Computed values

When As4Al2NSb5 (space group Pm) is calculated with PBEsol, the enthalpy of formation is 0.25 eV/atom.

We ran PBEsol on monoclinic Zn2MoO4 (space group #15) and found that its enthalpy of formation is -1.52 eV/atom.

When orthorhombic In3Ga5Sb5As3 (space group #25) is calculated with LDA (remark: doubtful: it includes the strain energy of another functional's geometry), the enthalpy of formation is -0.14 eV/atom.

We ran rev-vdW-DF2 on MgPSe3 (space group R-3) and found that its enthalpy of formation is -0.61 eV/atom.

When Co7Ga3 (space group C2/m) is calculated with GAM (remark: doubtful: it includes the strain energy of another functional's geometry), the enthalpy of formation is -0.21 eV/atom.

When trigonal PbBi2O6 (space group #162) is calculated with LAK, the enthalpy of formation is -1.08 eV/atom.

When monoclinic TiHfSn2S8 (space group #10) is calculated with BEEF-vdW (remark: doubtful: it includes the strain energy of another functional's geometry), the enthalpy of formation is -0.89 eV/atom.

When hexagonal MoNi7 (space group #187) is calculated with PBEsol, the enthalpy of formation is -0.02 eV/atom.

When orthorhombic Mg2Zn3SeSTe3 (space group #20) is calculated with r2SCAN+D4 (remark: doubtful: it includes the strain energy of another functional's geometry), the enthalpy of formation is -0.84 eV/atom.

We ran SevenNet-l3i5 (machine-learned potential) on tetragonal Sc2PdGa2 (space group #127) and found that its enthalpy of formation is -0.72 eV/atom.

When triclinic C12H24N2Te2 (space group #2) is calculated with optB86b-vdW (remark: doubtful: it includes the strain energy of another functional's geometry), the enthalpy of formation is -0.08 eV/atom.

When orthorhombic MnFePtCo (space group #44) is calculated with PBEsol, the enthalpy of formation is -0.07 eV/atom.